Simulation summary

1. monoclinic GeSi2N4 in No. 6, +0.8% uniaxial strain along [001]: GFN1-xTB (tight binding) harmonic mean of the directional hole effective masses 2.018 m0, strain energy 0.457 meV/atom, uniaxial stress (tension positive) 1.569 GPa